Simulation summary

When a (100) slab of tetragonal Al3Zr (film thickness 6.0 Å) is calculated with LDA (remark: doubtful: it includes the strain energy of another functional's geometry), the E_surf is 1.97 J/m².
When a neutral aluminum-on-yttrium antisite defect (Al(Y)) in Al4Au3SnY2 (P-4m2, No. 115) (40-atom supercell, referenced to the pure elements) is calculated with r2SCAN, the ΔEf is 3.63 eV.
When the (110) surface of Sc3Ru2Cu (P4/mmm) (6.8 Å film) is calculated with r2SCAN (remark: doubtful), the electronic density of states near the Fermi level (within about 0.2 eV) is 0.842 states/eV per atom.
When CuIn3Ir2Mg3 (P-62m, No. 189) is calculated with r2SCAN, the lattice parameter a is 7.635 Å, the c is 3.151 Å, the volumetric mass density is 9.033 g/cc, the mean nearest-neighbour (NN) spacing is 2.749 Å and the minimum atomic pair distance r_min is 2.681 Å.
When F3K3MoO3 (R3, No. 146) is calculated with PBEsol, the G_VRH is 15.57 GPa, the VRH Young's modulus is 40.54 GPa, the C11 is 62.97 GPa and the C12 is 30.45 GPa.
When a neutral vanadium-on-manganese antisite defect (8-fold site) in Mn4Ti3V (P4/mmm, No. 123) (32-atom supercell, referenced to the pure elements) is calculated with LDA (remark: doubtful: it includes the strain energy of another functional's geometry), the ΔEf is 0.96 eV.
When W substituting for Cr in V3Cr2 (I4/mmm) (1 in 10) is calculated with PBEsol, the ΔE_sub is 0.27 eV.
We ran r2SCAN on a substitutional gold impurity at the molybdenum site (Au(Mo)) in A15 Mo3Si (Pm-3n, No. 223) (sublattice concentration 1/24) and found that its electronic density of states near the Fermi level (within about 0.4 eV) is 0.507 states/eV per atom.